With HSE06-D3(BJ)//r2SCAN+rVV10, we obtain for the reaction BH2* → BH* + H* (decomposition of an adsorbed fragment; the group's H moves to a surface Si atom that is three or more bonds from its site, and its B atom bonds to a surface Si atom that is two bonds from its site) at the two atoms of one dimer (Si-BH2 and Si-H) on otherwise clean Si(001)-(2×1) with one subsurface Ge atom directly below the reaction site (periodic surface cell, 2.36 nm²) (remark: not checked against measurements; the path was followed in a higher electronic state; the surface rearranged as it relaxed) an energy of reaction of -0.46 eV. With r2SCAN+rVV10//rev-vdW-DF2, we obtain for the reaction chd* → cyclo[CH2CHCHCHCHCH]* + H* on Mo/N-terminated β-Mo2N(001) (chd: 1,3-cyclohexadiene) (remark: not checked against measurements) a ΔE_rxn (species adsorbed separately) of -0.28 eV. Calculations on the reaction ZnEt2 → C4H9Zn* + H* (by C-H scission; ZnEt2 = diethylzinc) at a full inhibitor layer of (dimethylamino)trimethylsilane (bound by SiMe3(NMe2) → SiC5H14N* + ½ H2; 2.0 per nm²) on bare Mo(110) (1.54 nm² cell) with optB88-vdW//r2SCAN+rVV10 (remark: not checked against measurements; other bonds change too; the inhibitors move aside, over an unknown barrier) yield a ΔE_rxn (separated reactants → adsorbed products) of -2.34 eV. With optB88-vdW//rev-vdW-DF2, we obtain for the reaction Pt(MeCp)(CH3)3* → Pt(CH3)3* + (MeCp)* on Si-terminated PtSi(011) (axes b < a < c) (remark: this method puts whole depositions too far uphill) a ΔE_rxn (species adsorbed separately) of -1.79 eV. Calculations on the surface step CCHCH₂CCCH₂CH₂CO* + O* → CCHCHCCCH₂CH₂CO* + OH* on the (0001) face of ruthenium with RPBE//rev-vdW-DF2 (remark: not checked against measurements) yield a ΔE_rxn (species adsorbed separately) of 0.58 eV. Calculations on the etch step (*Si)2(*SiH)SiF + HF(g) + HF(g) → (*Si)2SiF2 + *SiH2 + HF(g) (HF breaking the Si-Si dimer bond, with a second HF as the proton's relay) on (2×1) Si(100) with H on every dimer atom, one each (1.18 nm^2 surface supercell) with ωB97M-V//r2SCAN+rVV10 with a CCSD(T) cluster correction (remark: not checked against measurements; other bonds change too) yield a reaction energy from the separated reactants to the adsorbed products, before desorption of 0.26 eV. With rev-vdW-DF2//r2SCAN+rVV10, we obtain for the reaction O-H* + SiMe3(NEt2) → O-SiMe3* + HNEt2 (SiMe3(NEt2) = (diethylamino)trimethylsilane) on amorphous SiO₂ with a methylated surface, used as a model of SiOCH, having 2.8 Si-CH₃ and 1.4 OH per square nanometer (simulation cell cross-section 1.45 nm²) (remark: not checked against measurements; one patch of a glass that a learned potential made; the slab may have a lower form) a ΔE_rxn (separated reactants → adsorbed products) of -1.36 eV, a reaction energy to the fully separated products, referenced to the separated reactants of -0.98 eV and a ΔE_des (gaseous product) of 0.38 eV. With r2SCAN+rVV10//rev-vdW-DF2, we obtain for the elementary step SiHCH₃* + * → SiCH₃* + H* on tetragonal WSi₂(112) with Si termination (remark: not checked against measurements) a ΔE_rxn (species adsorbed separately) of -0.30 eV. Calculations on the etch step PF3(g) → F (on 1 Ga) + PF2 (on 1 Ga and 1 N) (PF3 breaking its P-F bond) on bare GaN(10-10) (0.99 nm² cell) with rev-vdW-DF2//r2SCAN+rVV10 (remark: not checked against measurements) yield a product energy relative to the separated reactants of -1.75 eV. With optB88-vdW//rev-vdW-DF2, we obtain for CCHC(ads) → CHC(ads) + C(ads) on Co(0001) (remark: not checked against measurements) a ΔE_rxn (species adsorbed separately) of 0.13 eV. With r2SCAN+rVV10//rev-vdW-DF2, we obtain for the reaction Si3H8* → SiH3SiH2* + SiH3* on Si-terminated hexagonal MoSi2(10-11) (remark: not checked against measurements; a bond is so stretched that an adsorbate may be little more than its pieces) a ΔE_rxn (species adsorbed separately) of -1.74 eV. Calculations on the reaction GeCl2(g) → GeCl2* (addition to dangling bonds; the Ge atom bridges the two sites) at the two atoms of one dimer (bare Ge and bare Ge) on clean Ge(001)-2×1 (2.56 nm² cell) with rev-vdW-DF2//r2SCAN+rVV10 (remark: not checked against measurements) yield a reaction energy from separated reactants to product of -0.95 eV.